Calculated properties

Ti diffusion along the Σ3 (111)[1-10] symmetric tilt grain boundary in fcc Ir / RPBE (remark: the same calculation in r2SCAN missed its lab check) / diffusion barrier of the Ti_IrV_Ir pair along [1-10] 2.37 eV / diffusion barrier of the Ti_IrV_Ir pair along [11-2] 2.37 eV